Ba1 Mg2 Pd1 Pt1 (I4mm, tetragonal)
functional: isotropic Eliashberg theory in PBEsol
superconducting temperature by isotropic Eliashberg theory: 0.0 K

titanium tin carbide (P6̄m2, hexagonal)
functional: DFT-PBEsol
resistivity at 300 K: 14 μΩ cm

Ba1 Ge5 (Imma, orthorhombic)
functional: DFT-r2SCAN
width of the hyperbolic range of photon energy: 0.77 eV
chroma C*: 3
lightness L*: 80
redness a*: 1
yellowness b*: -3
least plasma energy over polarisations: 1.86 eV

malayaite (CaSnSiO₅)
functional: a calculation of effective masses (r2SCAN on HSE06's structure, without spin-orbit coupling)
hole mass in the lightest direction: 1.33 mₑ
hole mass in the heaviest direction: 24.76 mₑ
holes' distance to the next band at their edge: 0.46 eV
electrons' least distance to the next band, among the states near their edge: 2.60 eV
holes' least distance to the next band, among the states near their edge: 0.29 eV

H2 La1 Si2 Y1 (Amm2, orthorhombic)
functional: DFT-r2SCAN
resistivity at 300 K: 24 μΩ cm

Sb1 Sr2 (I4/mmm, tetragonal)
functional: r2SCAN+rVV10
density: 4.43 g/cm³
energy above competing phases: 30 meV/atom
cohesive energy: 3.29 eV/atom
states at Fermi level: 0.27 per eV per atom

H5 La1 Rh1 (Immm, orthorhombic)
functional: r2SCAN+rVV10
magnetic moment: 0.0 μB/atom

Ca3BiO (Pm-3m)
functional: DFT-r2SCAN
volume: 23 Å³/atom

HfBH (R-3m), wavelength: 633, thickness: 10
functional: DFT-PBEsol
chroma C*: 7
share of sunlight that a flat surface absorbs: 44 %
transmittance of daylight through a film 10 nm thick: 29 %
width of the hyperbolic range of photon energy: 0.00 eV
contrast of the reflectance between polarisations at 633 nm: 3 points

Ir3 Nb1 Sc2 Zr4 (P4/mbm, tetragonal)
functional: DFT-r2SCAN
volume: 21 Å³/atom

Al1 Ga1 (P6₃/mmc, hexagonal)
functional: PBEsol with the coupling to phonons
Sommerfeld coefficient γ: 3.25 mJ/(mol K²)

Bi5 Hg2 Li5 (P4mm, tetragonal), wavelength: 633, thickness: 10
functional: DFT-PBE
least plasma energy over polarisations: 2.15 eV
reflectance at 633 nm: 71 %
plasmonic quality −ε1/ε2 at 633 nm: 1.44
lightness L*: 88
redness a*: -2
yellowness b*: 4